LAK on r2SCAN geometries run on amorphous InGaZnO4, O atom (bonded to 1 In, 1 Ga and 2 Zn; 2.86 Å from the defect) at an O vacancy holding one H (charge +1; as H on metal; the missing O was bonded to 1 In, 1 Ga and 2 Zn; nearest metals Ga at 2.0 Å, Zn at 2.2 Å, Zn at 2.4 Å, In at 3.0 Å and Ga at 3.1 Å) (remark: such values missed their lab check; a learned potential made the glass) finished: ¹⁷O quadrupolar coupling constant C_Q = 2.85 MHz